r²SCAN gives interstitially incorporated Ti in amorphous Hf$_{41}$Si$_{11}$N$_{48}$ (atom relaxed after insertion at the largest voids, unweighted mean over sites) (remark: this method missed its lab check; a learned potential made the glass; some hops end in hardly any well; single hops understate the barrier to diffusion) a minimum single-hop barrier of 1.26 eV and a dissolution energy at the saddle point of the lowest-barrier hop, relative to bulk Ti of 1.14 eV.
r²SCAN predicts that interstitially incorporated Si in amorphous Ta$_{40}$W$_{35}$Si$_{25}$ (atom relaxed after insertion at the largest voids, unweighted mean over sites) (remark: this method missed its lab check; a learned potential made the glass; the glass settled further at some sites; single hops understate the barrier to diffusion) has a minimum single-hop barrier of 1.12 eV and a dissolution energy at the saddle point of the lowest-barrier hop, relative to bulk Si of 1.20 eV.
PBEsol on r2SCAN geometries gives an extra W atom in amorphous W50Si20N30 (relaxed from the largest voids, mean over sites) (remark: the same calculation in r2SCAN missed its lab check; a learned potential made the glass; other atoms move most in some hops; single hops understate the barrier to diffusion) a minimum single-hop barrier of 1.76 eV.
RPBE on r2SCAN geometries predicts that interstitially incorporated Hf in amorphous Ru$_{72}$B$_{28}$ (atom relaxed after insertion at the largest voids, unweighted mean over sites) (remark: the same calculation in r2SCAN missed its lab check; a learned potential made the glass; single hops understate the barrier to diffusion) has a minimum single-hop barrier of 1.85 eV.
RPBE on r2SCAN geometries gives interstitially incorporated Mg in amorphous MoN (atom relaxed after insertion at the largest voids, unweighted mean over sites) (remark: the same calculation in r2SCAN missed its lab check; a learned potential made the glass; the glass settled further at some sites; single hops understate the barrier to diffusion) a minimum single-hop barrier of 1.38 eV and a dissolution energy at the saddle point of the lowest-barrier hop, relative to bulk Mg of 0.82 eV.
r²SCAN predicts that interstitially incorporated Y in amorphous Ir$_{45}$Ta$_{55}$ (atom relaxed after insertion at the largest voids, unweighted mean over sites) (remark: this method missed its lab check; a learned potential made the glass; single hops understate the barrier to diffusion) has a minimum single-hop barrier of 3.10 eV.
RPBE on r2SCAN geometries gives interstitially incorporated Re in amorphous NbN (atom relaxed after insertion at the largest voids, unweighted mean over sites) (remark: the same calculation in r2SCAN missed its lab check; a learned potential made the glass; other atoms move most in some hops; the glass settled further at some sites; some hops end in hardly any well; single hops understate the barrier to diffusion) a minimum single-hop barrier of 1.77 eV and a dissolution energy at the saddle point of the lowest-barrier hop, relative to bulk Re of 3.30 eV.
r²SCAN predicts that interstitially incorporated Hf in amorphous Ta$_{75}$Si$_{25}$ (atom relaxed after insertion at the largest voids, unweighted mean over sites) (remark: this method missed its lab check; a learned potential made the glass; single hops understate the barrier to diffusion) has a minimum single-hop barrier of 1.73 eV and a dissolution energy at the saddle point of the lowest-barrier hop, relative to bulk Hf of 3.44 eV.
PBEsol on r2SCAN geometries predicts that interstitially incorporated Nb in amorphous Ti$_{38}$B$_{25}$N$_{37}$ (atom relaxed after insertion at the largest voids, unweighted mean over sites) (remark: the same calculation in r2SCAN missed its lab check; a learned potential made the glass; the glass settled further at some sites; single hops understate the barrier to diffusion) has a minimum single-hop barrier of 2.24 eV and a dissolution energy at the saddle point of the lowest-barrier hop, relative to bulk Nb of 1.32 eV.
r²SCAN gives an extra In atom in amorphous MoN (relaxed from the largest voids, mean over sites) (remark: this method missed its lab check; a learned potential made the glass; some hops end in hardly any well; other atoms move most in some hops; single hops understate the barrier to diffusion) a minimum single-hop barrier of 1.78 eV and a dissolution energy at the saddle point of the lowest-barrier hop, relative to bulk In of 3.18 eV.
r²SCAN predicts that interstitially incorporated La in amorphous Ru$_{50}$Ti$_{50}$ (atom relaxed after insertion at the largest voids, unweighted mean over sites) (remark: this method missed its lab check; a learned potential made the glass; single hops understate the barrier to diffusion) has a minimum single-hop barrier of 1.22 eV.
RPBE on r2SCAN geometries gives interstitially incorporated Sb in amorphous Ti$_{42}$Si$_{8}$N$_{50}$ (atom relaxed after insertion at the largest voids, unweighted mean over sites) (remark: the same calculation in r2SCAN missed its lab check; a learned potential made the glass; the glass settled further at some sites; single hops understate the barrier to diffusion) a minimum single-hop barrier of 2.30 eV and a dissolution energy at the saddle point of the lowest-barrier hop, relative to bulk Sb of 3.03 eV.
PBEsol on r2SCAN geometries gives interstitially incorporated Zr in amorphous TiB$_{2}$ (atom relaxed after insertion at the largest voids, unweighted mean over sites) (remark: the same calculation in r2SCAN missed its lab check; a learned potential made the glass; single hops understate the barrier to diffusion) a minimum single-hop barrier of 3.37 eV.
PBEsol on r2SCAN geometries gives an extra B atom in amorphous Ti35Al15N50 (relaxed from the largest voids, mean over sites) (remark: the same calculation in r2SCAN missed its lab check; a learned potential made the glass; the glass settled further at some sites; single hops understate the barrier to diffusion) a minimum single-hop barrier of 0.93 eV and a dissolution energy at the saddle point of the lowest-barrier hop, relative to bulk B of 1.38 eV.
PBEsol on r2SCAN geometries gives interstitially incorporated Pd in amorphous Cu$_{50}$Ta$_{50}$ (atom relaxed after insertion at the largest voids, unweighted mean over sites) (remark: the same calculation in r2SCAN missed its lab check; a learned potential made the glass; single hops understate the barrier to diffusion) a minimum single-hop barrier of 1.34 eV.
PBEsol on r2SCAN geometries gives interstitially incorporated Au in amorphous Ru$_{50}$Ti$_{50}$ (atom relaxed after insertion at the largest voids, unweighted mean over sites) (remark: the same calculation in r2SCAN missed its lab check; a learned potential made the glass; other atoms move most in some hops; single hops understate the barrier to diffusion) a minimum single-hop barrier of 1.26 eV.
RPBE on r2SCAN geometries predicts that interstitially incorporated Au in amorphous NbN (atom relaxed after insertion at the largest voids, unweighted mean over sites) (remark: the same calculation in r2SCAN missed its lab check; a learned potential made the glass; the glass settled further at some sites; single hops understate the barrier to diffusion) has a minimum single-hop barrier of 2.10 eV and a dissolution energy at the saddle point of the lowest-barrier hop, relative to bulk Au of 3.70 eV.
PBEsol on r2SCAN geometries predicts that interstitially incorporated Bi in amorphous Ti$_{38}$B$_{25}$N$_{37}$ (atom relaxed after insertion at the largest voids, unweighted mean over sites) (remark: the same calculation in r2SCAN missed its lab check; a learned potential made the glass; other atoms move most in some hops; single hops understate the barrier to diffusion) has a minimum single-hop barrier of 3.00 eV and a dissolution energy at the saddle point of the lowest-barrier hop, relative to bulk Bi of 5.74 eV.
RPBE on r2SCAN geometries predicts that interstitially incorporated B in amorphous Ta$_{50}$N$_{32}$O$_{18}$ (atom relaxed after insertion at the largest voids, unweighted mean over sites) (remark: the same calculation in r2SCAN missed its lab check; a learned potential made the glass; the glass settled further at some sites; single hops understate the barrier to diffusion) has a minimum single-hop barrier of 1.04 eV and a dissolution energy at the saddle point of the lowest-barrier hop, relative to bulk B of 1.39 eV.
PBEsol on r2SCAN geometries gives interstitially incorporated Sb in amorphous TaB$_{2}$ (atom relaxed after insertion at the largest voids, unweighted mean over sites) (remark: the same calculation in r2SCAN missed its lab check; a learned potential made the glass; other atoms move most in some hops; single hops understate the barrier to diffusion) a minimum single-hop barrier of 2.84 eV and a dissolution energy at the saddle point of the lowest-barrier hop, relative to bulk Sb of 6.20 eV.
RPBE on r2SCAN geometries predicts that interstitially incorporated Li in amorphous TiB$_{2}$ (atom relaxed after insertion at the largest voids, unweighted mean over sites) (remark: the same calculation in r2SCAN missed its lab check; a learned potential made the glass; the glass settled further at some sites; some hops end in hardly any well; single hops understate the barrier to diffusion) has a minimum single-hop barrier of 1.87 eV and a dissolution energy at the saddle point of the lowest-barrier hop, relative to bulk Li of 1.67 eV.
PBEsol on r2SCAN geometries gives interstitially incorporated Y in amorphous Ni$_{50}$Zr$_{50}$ (atom relaxed after insertion at the largest voids, unweighted mean over sites) (remark: the same calculation in r2SCAN missed its lab check; a learned potential made the glass; single hops understate the barrier to diffusion) a minimum single-hop barrier of 1.39 eV.
r²SCAN predicts that interstitially incorporated B in amorphous W$_{39}$Si$_{23}$N$_{38}$ (atom relaxed after insertion at the largest voids, unweighted mean over sites) (remark: this method missed its lab check; a learned potential made the glass; some hops end in hardly any well; single hops understate the barrier to diffusion) has a minimum single-hop barrier of 1.24 eV and a dissolution energy at the saddle point of the lowest-barrier hop, relative to bulk B of 1.15 eV.
r²SCAN gives interstitially incorporated Ge in amorphous TiSi (atom relaxed after insertion at the largest voids, unweighted mean over sites) (remark: this method missed its lab check; a learned potential made the glass; single hops understate the barrier to diffusion) a minimum single-hop barrier of 1.24 eV and a dissolution energy at the saddle point of the lowest-barrier hop, relative to bulk Ge of 1.74 eV.